Crystal, System, Theory, Electron affinity χ [eV]
SrCaTi2O6, "(100)-oriented slab, with a thickness of about 8 Å", r2SCAN+D3(BJ)-ATM, 3.49